DFT results

Compound; Symmetry; Method; Onset of direct absorption at 1 per μm [eV]; Theoretical onset above band gap [eV]; Onset of direct absorption at 10 per μm [eV]; Direct absorption at 589 nm [per μm]; Efficiency of an ideal solar cell 0.5 μm thick by direct absorption [%]
Rb3NaCo2Cl8; P-3m1; r2SCAN+U+rVV10 shifted to the HSE06 gap; 4.64; 0.07; 4.98; 0.00; 0.0